Calculations on tetragonal Co₃Ni₄ (I4/mmm, no. 139) with r2SCAN meta-GGA yield a density of 9.22 g/cm3, an energy above the convex hull of competing phases of 19 meV per atom, a cohesive energy (E_coh) of 4.69 eV/atom and a density of states at the Fermi level of 0.88 per eV per atom. With HSE06+D3, we obtain for rhombohedral Sb₈Te₉ (R3̄m, no. 166) a density of 6.87 g/cm3 and an energy above the convex hull of competing phases of 2 meV per atom.